Task: estimate the GGA-PBEsol result for an ordered Sn$_{0.2}$Ge$_{0.8}$Te(010) slab in Cm (slab thickness = 8.4 Å).
Answer: avg. NN distance r$_{NN}$ 2.797 Å, geometric slab thickness excluding atomic radii 6.671 Å and shortest interatomic distance 2.771 Å